amorphous HfO2 with 6.7 OH per nm², carrying the product of Ru(dmbd)(CO)3 → Ru(dmbd)(CO)2* + CO, reaction Ru(dmbd)(CO)2* + H2 → Ru(dmbd)(CO)2(H2) (which leaves the surface), 1.19 nm² cell | r2SCAN+rVV10 (remark: one patch of a glass that a learned potential made; the precursor's own reaction is doubtful; the reference surface relaxed to a lower form; the saddle may be that of another motion) | Ru–H separation at the saddle point for the bond that forms: 2.92 angstrom | dTS(Ru–O) of the bond cleaved in the reaction: 3.43 angstrom | TS imaginary frequency (lower bound): 109 1/cm | ZPE contribution to the energy of the transition state measured from the separated reactants: 0.02 eV